Calculated properties

## tetragonal Al<sub>3</sub>Au<sub>4</sub>La<sub>2</sub>Sn [P-4m2, No. 115]
r²SCAN results
permittivity at 633 nm (ε1): -2.5
permittivity at 633 nm (ε2): 21

## Mg3RhZn8 [R3m]
r²SCAN results
permittivity at 633 nm (ε1): -8.9
permittivity at 633 nm (ε2): 40

## cubic Ca<sub>3</sub>NiSr [Pm-3m, No. 221]
r²SCAN results
permittivity at 633 nm (ε1): -6.7
permittivity at 633 nm (ε2): 9.0

## trigonal Au<sub>2</sub>Ga<sub>2</sub>LaY [P-3m1, No. 164]
r²SCAN results
permittivity at 633 nm (ε1): -1.7
permittivity at 633 nm (ε2): 16